{"compound": "near-interfacial nitrogen vacancy in the Al2O3/Al0.25Ga0.75N(0001) system", "system": "d = 3.5 Å from interface 2 into Al0.25Ga0.75N, (000-1) N-face of Al0.25Ga0.75N abutting Al2O3, NN: 4 Ga", "method": "hybrid DFT (HSE06)", "remark": "one site in one model", "net spin moment (charge state -1) [μB]": 0.00, "shortest distance across the vacancy, Ga-Ga (charge state -1) [Å]": 2.68}
{"compound": "rutile stannic oxide", "space_group": "P42/mnm, tetragonal", "system": "Au replacing Sn, total magnetization (μB): 0 for q = +1, 1 for q = 0", "method": "hybrid DFT (HSE06)", "transition level above valence band (+1/0) [eV]": 1.88, "transition level below conduction band (+1/0) [eV]": 0.98}
{"compound": "magnesia (MgO)", "system": "Hg replacing Mg, total magnetization (μB): 1 for q = -1, 0 for q = -2", "method": "hybrid DFT (HSE06)", "mass-weighted displacement ΔQ between the charge states (-1/-2) [amu^½ Å]": 1.22, "largest displacement of an atom between the charge states (-1/-2) [Å]": 0.09}
{"compound": "a shorted capacitor of polar (Pca21) Hf0.5Zr0.5O2 (001) between Ti-ended TiN(111) electrodes", "system": "8 cation planes thick, ordered alloy, rock-salt TiN strained to fit the film, abrupt single-domain model, polarization counted from cubic fluorite, with W in place of the metal of the electrode's first plane at its top interface", "method": "TASK on r2SCAN+rVV10 geometries", "remark": "not checked against measurements; such voltages were far off in lab checks, mostly with the wrong sign", "built-in voltage (top electron barrier minus bottom, at zero displacement field) [V]": 0.94}
{"compound": "Si", "space_group": "Fd-3m", "system": "cleavage through a sheet of Ge on Si sites in the (111) plane, 7.8 Ge per nm² or 1 per primitive cell of the plane, neutral cell, cut between atomic planes 2.36 Å apart, with Ge on the relaxed surface after cleaving", "method": "DFT (r2SCAN)", "work function (of the face with Ge) [eV]": 4.53}
{"compound": "O vacancy in the near-interface region of amorphous SiO2 on a single MoS2 layer", "system": "4.5 Å into the amorphous SiO2 from interface 1, total charge 0, reaction: Si-Si + a free H atom → Si• + H-Si, or a bridge of H", "method": "RPBE", "remark": "one path at one site in one model; may include a change elsewhere in the stack; the start was held apart, and is no minimum; a doubtful saddle; no saddle lies above both ends; not checked against measurements", "forward barrier [eV]": 0.00}
{"compound": "amorphous In-Ga oxide (In:Ga = 1:1)", "system": "In atom (bonded to 5 O at 2.04 to 2.26 Å) (the lower in coupling of 2 such), defect-free, quenched sample 6", "method": "LAK on r2SCAN geometries", "remark": "such values missed their lab check, which had only other elements; a learned potential made the glass", "quadrupole coupling C_Q of ¹¹⁵In [MHz]": -186}
{"compound": "α-cristobalite SiO2(101) with 4.9 single silanols per nm²", "system": "band of the O-H stretch of weakly hydrogen-bonded OH bonded to Si (the lower in wavenumber of 2 such; one mode per cell) at the reacting site before the step Ga-O-H* + HfCl4 → Ga-O-HfCl3* + HCl (earlier: GaMe3 binds at O-H and loses Me as CH4, then H2O replaces the grafted group's Me with OH, releasing CH4 (twice)), 1.6 nm² cell", "method": "r2SCAN+rVV10", "mean length of the stretching bonds [Å]": 0.967, "Cartesian force constant between the bond's two atoms (along the bond) [eV/Å²]": 47.8, "hydrogen-bond length from H to O [Å]": 2.40}